When the point defect Sb(Sn) in Sn2Ge5Si5 [P-4m2] (1 out of 4) is calculated with DFT-PBEsol, the substitutional energy is 0.6 eV.
When the lanthanum bismuth iron oxide LaBiFe2O6 [R32] is calculated with DFT-PBEsol, the net magnetization is 0.6 μ_B/atom.
When MgAl2S4 (magnesium thioaluminate) [I-42m] is calculated with DFT-PBEsol, the effective mass of electrons is 0.43 mₑ.
We ran DFT-r2SCAN on the neutral point defect H(i) in Sc4Ru3Co intermetallic [I4/mmm] (32-atom simulation cell) and found that its largest displacement magnitude among host-lattice atoms is 0.115 Å.